First-principles data

Crystal	Symmetry	System	Theory	Remark	Result
Cs3CoH6	Fm-3m	(110) surface, 6.2 Å film	hybrid DFT (HSE06)	-	CBM depth below vacuum 1.00 eV
Zr2N	I4_1/amd	(101) facet, d_slab = 8.1 Å	DFT (r2SCAN)	-	WF 3.02 eV
GdScCu8Ga2	P-4m2	-	PET-OMat-S (machine-learned potential)	-	volume 14.6 Å^3/atom
LiFeO3	P1	-	OFR2	not the ground state	highest spin magnetic moment among all atomic sites 2.188 Bohr magnetons
Pt8Ge	I4/mmm	(110) facet, d_slab = 11.7 Å	vdW-DF3-opt2	-	electronic DOS in a window of about ±0.2 eV centered on the Fermi energy 1.153 states/eV per atom
Pb2SO4F2	C2/c	selenium on the fluorine site, 1/8 substitution	DFT (PBEsol)	doubtful: two programs disagree under PBEsol	highest spin magnetic moment among all atomic sites 0.477 Bohr magnetons
Ti2TaFe	P4/mmm	(110) facet, d_slab = 8.4 Å	BEEF-vdW	doubtful: it includes the strain energy of another functional's geometry	surface energy γ 2.26 J/m^2
RbAmCO5	P6_3/mmc	neutral carbon vacancy, 48 atoms per supercell	hybrid DFT (HSE06)	-	cell spin magnetic moment 20 Bohr magnetons; highest spin magnetic moment among all atomic sites 3.372 Bohr magnetons
Sr3Ca4Zn	P4/mmm	(110) facet, d_slab = 13.7 Å	hybrid DFT (HSE06)	-	WF 2.69 eV
TaV2Ru	F-43m	(110) facet, d_slab = 6.5 Å	DFT (PBEsol)	-	surface energy γ 3.03 J/m^2
WSnS3Se	Imm2	-	MACE-MPA-0 (machine-learned potential)	-	bulk modulus B 43 GPa
SnPtS2Te2	P3m1	gallium on the tin site, dopant: Ga, 11.1%	r2SCAN+D3(BJ)	-	electronic DOS in a window of about ±0.4 eV centered on the Fermi energy 0.212 states/eV per atom